{"formula": "atomic Al adsorbed on Al/Ir-terminated IrAl(110) precovered with 3.9 Al per nm²", "case": "1.02 nm² cell", "xc": "rev-vdW-DF2", "shortest Al–Ir bond length between adsorbate and surface [Å]": 2.57, "nearest-neighbour distance from adsorbate Al to surface Al [Å]": 2.89}